Simulation summary

Formula & Space group & System & Theory & Remark & Result & experimental value \\
\hline
Bi$_{2}$Se & No. 164 & ε$_{biax}$ = +0.5% in the (0001) plane & rVV10 & - & density of states within about 0.4 eV of the Fermi energy 0.572 states/eV per atom; strain-induced change in total energy 0.392 meV/atom; direction-averaged in-plane stress σ$_{ip}$ (positive for tension) 0.297 GPa & - \\
VNbTa$_{2}$C$_{3}$ & No. 160 & - & PBEsol & - & density of states within about 0.2 eV of the Fermi energy 0.436 states/eV per atom & - \\
AlBiSc$_{2}$O$_{6}$ & No. 146 & - & PW91 & doubtful: it includes the strain energy of another functional's geometry & heat of formation -2.92 eV per atom & - \\
ZrGeSi$_{2}$O$_{8}$ & No. 5 & - & MACE-MPA-0 (machine-learned potential) & - & lowest ω$_{opt}$(Γ) (< 0 if imaginary) 56.39 cm^-1 & - \\
AlAuSe$_{2}$ & - & two-dimensional crystal, both in-plane lattice constants changed by +1.5% & PBE & - & lowest ω$_{opt}$(Γ) (< 0 if imaginary) -61.59 cm^-1 & - \\
YScInN3 & I4mm & - & PET-OMAD-S (machine-learned potential) & - & volume per atom 12.7 Å³ per atom & - \\
LiPt2Sn & P63/mmc & +1.5% biaxial strain in the (0001) plane & r²SCAN & - & lattice strain perpendicular to the (0001) planes -1.631 % & - \\
MgZnGe2O6 & R3 & +0.8% uniaxial strain along [0001] & HSE06@PBE & - & computed energy band gap 4.79 eV & - \\
NaLiMg2F6 & Amm2 & -2% biaxial strain in the (100) plane & WC & - & computed energy band gap 7.35 eV & - \\
NiTi$_{2}$HfSi$_{4}$ & No. 6 & ε$_{biax}$ = +0.75% in the (100) plane & PBEsol & - & volume per atom 14.9 Å³ per atom & - \\
Mn2Co5Ni & P4/mmm & - & PBEsol & doubtful & volume per atom 10.2 Å³ per atom & - \\
SrAl2ZrO6 & P4/mmm & - & PBEsol & - & cell length a 3.672 Å; c 7.364 Å; mass density 5.499 g/cc; mean nearest-neighbour distance 1.975 Å & - \\
Cr2HfCN2 & I4/mmm & - & SCAN & not the ground state; doubtful: it includes the strain energy of another functional's geometry & heat of formation -0.91 eV per atom & - \\
Sr2AlTaO6 & P4/mmm & +1.5% biaxial strain in the (110) plane, other dimensions held & r²SCAN & doubtful & hole eff. mass (directional harmonic avg.) 1.292 mₑ & - \\
cubic TiSnO$_{3}$ & - & - & MACE-MPA-0 (machine-learned potential) & - & lowest ω$_{opt}$(Γ) (< 0 if imaginary) -196.0 cm^-1 & - \\
TiZn$_{2}$GeO$_{6}$ & No. 146 & - & PBEsol & - & hole eff. mass (directional harmonic avg.) 3.087 mₑ & - \\
cubic TiPbO$_{3}$ & No. 221 & - & RPBE & - & hole eff. mass (directional harmonic avg.) 0.410 mₑ & - \\
ScKO$_{2}$ & No. 166 & ε$_{biax}$ = +1.6% in the (0001) plane & LDA & - & strain-induced change in total energy 6.000 meV/atom; direction-averaged in-plane stress σ$_{ip}$ (positive for tension) 4.538 GPa & - \\
Ba$_{3}$P$_{4}$ & No. 43 & - & PET-OMAD-S+D3(BJ) (machine-learned potential) & - & heat of formation -1.02 eV per atom & - \\
PtHfS$_{2}$Se$_{2}$ & No. 10 & - & PBEsol & - & computed smallest direct gap 0.607 eV & - \\
CaH$_{12}$O$_{6}$Br$_{2}$ & No. 150 & +1% axial strain in the [0001] direction & LAK & - & computed smallest direct gap 4.500 eV & - \\
gamma-SnF$_{2}$ & - & - & PBEsol & - & cell length a 5.067 Å; c 8.176 Å; mass density 4.959 g/cc; mean nearest-neighbour distance 2.131 Å; minimum distance from Sn to any other atom 2.131 Å & SnF2 (monoclinic, C2/c): density 4.875 g/cm³ (single crystal, 293 K, X-ray) \\
PbPTe$_{3}$ & - & two-dimensional crystal & BLYP & - & ionisation energy 5.03 eV & - \\
NbTa$_{2}$CN$_{2}$ & No. 6 & - & PBE & - & density of states within about 0.2 eV of the Fermi energy 0.226 states/eV per atom; G$_{VRH}$ 162.1 GPa; polycrystalline Young's modulus (Hill) 408.2 GPa & - \\